ordered GeBiTe1.5Se1.5 (space group Cm, #8) by r2SCAN+rVV10 (remark: doubtful: it includes the strain energy of another functional's geometry) → energy of mixing from GeBiTe3 and GeBiSe3 in the P-31m structure 8.276 meV/atom